an N dangling bond (backed by three Ga) near the interface of SiO2 on the polar faces of GaN, 0.8 Å into the GaN from interface 2, the N face, (000-1), of GaN against SiO2, total charge +1, reaction: N-H + H on an anion → bare N + H2 by r2SCAN (remark: one path at one site in one model; only H's modes are counted; not checked against measurements) -> ZPE correction to the forward barrier (H) -0.240 eV, zero-point energy contribution to the forward reaction barrier for deuterium -0.170 eV, ΔE_ZPE,rev (H) -0.020 eV, zero-point energy correction to the reverse barrier for deuterium -0.014 eV, zero-point energy correction to the reaction energy, with hydrogen -0.220 eV, reaction ZPE change, products minus reactants, with D -0.156 eV
Si dangling bond with two Ge back bonds and one O back bond near the interface between a HfO₂/SiO₂ stack and Si₀.₇₅Ge₀.₂₅(001) strained to the Si lattice constant, 0.4 Å into the Si0.75Ge0.25 from interface 4, the lower (001) face of Si0.75Ge0.25 against SiO2, total charge 0, reaction: Si-H → H in one of that atom's back bonds by r2SCAN (remark: one path at one site in one model; only H's modes are counted; the same calculation in HSE06 missed its lab check) -> ZPE correction to the forward barrier (H) -0.055 eV, zero-point energy contribution to the forward reaction barrier for deuterium -0.039 eV, ΔE_ZPE,rev (H) -0.027 eV, zero-point energy correction to the reverse barrier for deuterium -0.019 eV, zero-point energy correction to the reaction energy, with hydrogen -0.028 eV, reaction ZPE change, products minus reactants, with D -0.020 eV